Simulation summary

LaPS4 (I-4)
functional: RPBE
hole effective mass mh* harmonically averaged over directions: 0.883 mₑ

ordered Mg0.5Cd0.5Se (P3m1)
functional: PBEsol
hole effective mass mh* harmonically averaged over directions: 0.344 mₑ
Voigt–Reuss–Hill shear modulus: 14.48 GPa
Young's modulus (Voigt–Reuss–Hill average): 39.59 GPa
single-crystal elastic constant C11: 70.79 GPa
single-crystal elastic constant C12: 42.84 GPa

ordered Sr0.5Ca0.5Mg2Sb2 (C2/m)
functional: WC
hole effective mass mh* harmonically averaged over directions: 0.216 mₑ

zinc-blende AlP (F-43m), -2% uniaxial strain along [001]
functional: PBE
hole effective mass mh* harmonically averaged over directions: 0.344 mₑ
energy relative to the unstrained structure: 2.212 meV/atom
axial stress under uniaxial loading (tensile positive): -1.622 GPa

dolomite CaMgC2O6, pressurized to 9 GPa
functional: PBEsol
remark: doubtful
hole effective mass mh* harmonically averaged over directions: 3.861 mₑ

InAl2P2As (I-4m2)
functional: PBEsol+D3
hole effective mass mh* harmonically averaged over directions: 0.241 mₑ

matlockite-type SrFCl (P4/nmm)
functional: GLLB-SC
remark: doubtful
hole effective mass mh* harmonically averaged over directions: 1.648 mₑ

wurtzite BP (P63mc), pressurized to 2 GPa
functional: PBE+D3(BJ)
hole effective mass mh* harmonically averaged over directions: 0.368 mₑ

3C-SiC (F-43m), at 10 GPa
functional: PBE
hole effective mass mh* harmonically averaged over directions: 0.499 mₑ
experimental value: SiC (3C, F-43m) at ambient pressure: hole mass = 0.45 m_e

zinc blende ZnS (F-43m)
functional: PBE
hole effective mass mh* harmonically averaged over directions: 0.364 mₑ
experimental value: hole mass = 0.59 m_e (zincblende, 300 K)

cubic antiperovskite Ca3NSb, under biaxial strain of -1% in the (111) plane
functional: PBEsol
remark: doubtful: the gap is so narrow that the bands may be inverted
hole effective mass mh* harmonically averaged over directions: 0.129 mₑ

In2AlN3 (Imm2)
functional: LDA
remark: doubtful
hole effective mass mh* harmonically averaged over directions: 0.291 mₑ